DFT results

We ran r2SCAN on HSE06 geometries on Co on La's site in hexagonal La2O3 in P-3m1 (charge +3, spin 5/2, about Cs symmetry, nucleus: La with 7 O at 2.32 to 2.75 Å, 3.4 Å from the atom with the most spin, mean of 2 alike) (remark: hardly checked against measurements for such a metal; a lower, rearranged state exists; the isotropic part lacks core polarization) and found that its ¹³⁹La Fermi contact hyperfine coupling is 7.32 MHz and its anisotropic HF constant b of ¹³⁹La (defined by A∥ = a + 2b) is 2.11 MHz.